Within hybrid DFT (HSE06), PtNi8CuSn2 (P3m1, trigonal) (remark: doubtful: it includes the strain energy of another functional's geometry) is found to have a formation energy of 0.00 eV per atom.
Within DFT-PBEsol, BaCuZnGe2 (I-4m2, tetragonal) is found to have a formation energy of -0.39 eV per atom.
Within SOGGA, Zr2VSb (P4/mmm) is found to have a formation energy of -0.33 eV per atom.
HfPdCdAl (F-43m, cubic) was studied in DFT-PBEsol, where its formation energy equals -0.37 eV per atom.
Within MACE-MPA-0 (machine-learned potential), Ag4Zn2SnSiO8 (P1, triclinic) is found to have a formation energy of -1.28 eV per atom.
Within DFT (r2SCAN), Ag2Fe2TiSe6 (P-31m, trigonal) (remark: doubtful: it includes the strain energy of another functional's geometry) is found to have a formation energy of -0.32 eV per atom.
Sr2IrPt3Al4 (P-4m2, tetragonal) was studied in GAM, where its formation energy equals -0.38 eV per atom.
Zr4SiC5 (R3m, rhombohedral) was studied in PET-OMat-S (machine-learned potential) (remark: doubtful: it includes the strain energy of another functional's geometry), where its formation energy equals 0.22 eV per atom.
Within DFT (LDA), Ge3S4Te2 (P-3m1) (remark: doubtful: it includes the strain energy of another functional's geometry) is found to have a formation energy of -0.20 eV per atom.
Within DFT (r2SCAN), TiCr5Ga2 (P-4m2, tetragonal) is found to have a formation energy of 0.09 eV per atom.
LiIBr2 (P63/mmc, hexagonal) was studied in PET-MAD-S 1.6+D3(BJ) (machine-learned potential), where its formation energy equals -1.11 eV per atom.
Within DFT (LDA), ReSTe (P63mc, hexagonal) is found to have a formation energy of -0.12 eV per atom.